First-principles data

We ran PBEsol on r2SCAN geometries on substitutional Os in elemental silver in Fm-3m (remark: not checked against measurements) and found that its solution energy of Os relative to bulk Os is 2.73 eV.
When K on Ta's site in TaN in P-6m2 (rich limits set by the pure elements or spontaneous vacancies, ignoring other compounds) is calculated with PBEsol on r2SCAN geometries (remark: not checked against measurements; a structure wasn't relaxed in its final electronic state), the K impurity formation energy in the Ta-rich limit, referenced to bulk K is 7.00 eV and the K impurity formation energy in the N-rich limit, referenced to bulk K is 4.33 eV.
We ran RPBE on r2SCAN geometries on a Hf atom occupying a Ti lattice site in titanium mononitride in Fm-3m (remark: not checked against measurements) and found that its solution energy of Hf relative to bulk Hf and bulk Ti is 0.35 eV.
When one Ar atom in amorphous Hf2Si2O5N2 (at one cell's lowest site, centred 2.55 Å from the nearest atom of the undisturbed glass, closest contact Ar to O 2.77 Å) is calculated with r2SCAN+rVV10 (remark: not checked against measurements; a learned potential made the glass), the solution energy E_sol (gas-phase reference, negative = bound) is 0.84 eV and the ΔZPE of dissolution is 0.03 eV.
We ran PBE0-D3(BJ) on r2SCAN+rVV10 geometries on one HCl molecule in GeSe2 with an amorphous structure (most favorable site in one cell, center to nearest glass atom 3.39 Å before insertion, shortest contact after insertion 2.34 Å for H–Se) (remark: not checked against measurements; a learned potential made the glass) and found that its solution energy E_sol (gas-phase reference, negative = bound) is -0.52 eV.
When an isolated Ca atom dissolved interstitially in an amorphous Si-rich SiN:H dielectric (H atomic fraction 13%) (charge state 0, ground-state site in each structural model, averaged over models) is calculated with PBEsol on r2SCAN geometries (remark: not checked against measurements; the glass is a bond-switching model), the solution energy relative to bulk Ca is -1.10 eV and the solution energy with a gas-phase Ca atom as reference is -3.21 eV.
When a Ge atom occupying a N lattice site in Ti2CN in I41/amd (ordered phase of the alloy) is calculated with r²SCAN (remark: not checked against measurements), the heat of solution of germanium (references: bulk Ge, N2) is 6.62 eV.
When interstitial V in Ni2Si in Pnma is calculated with RPBE on r2SCAN geometries (remark: not checked against measurements; it pushes an atom of Ni off its site), the solution energy of V relative to bulk V is 3.07 eV.
When Ge on Ni's site in NiSi2 in Fm-3m is calculated with RPBE on r2SCAN geometries (remark: not checked against measurements), the solution energy of Ge relative to bulk Ge and bulk Ni is 3.60 eV.
When an interstitial I atom in trinickel aluminide in Pm-3m (energetically most favorable site, gaseous I2 as the I reservoir) is calculated with r2SCAN+rVV10 on rescaled r2SCAN geometries (remark: not checked against measurements; run without spin, though r2SCAN would give the crystal moments; the lowest interstitial has a host atom off its site, which may take a high barrier to reach; in the undisturbed crystal it would dissolve less, bind to vacancies much more strongly and perhaps move faster; the small cell strains the interstitial, raising its energy), the solution energy without ZPE correction is 6.36 eV and the energy of dissolution (r2SCAN ZPVE included) is 6.38 eV.
We ran RPBE on r2SCAN geometries on a Fe atom occupying a Ti lattice site in dititanium nitride in P42/mnm (remark: not checked against measurements) and found that its solution energy of Fe relative to bulk Fe and bulk Ti is 2.09 eV.
When a Hf atom occupying a Ti lattice site in pentatitanium trisilicide in P63/mcm (lowest-energy inequivalent site, rich limits bounded by the elemental phases or spontaneous vacancy formation, competing compounds not considered) is calculated with PBEsol on r2SCAN geometries (remark: not checked against measurements), the Hf impurity formation energy in the Ti-rich limit, referenced to bulk Hf is -0.07 eV and the Hf impurity formation energy in the Si-rich limit, referenced to bulk Hf is -1.42 eV.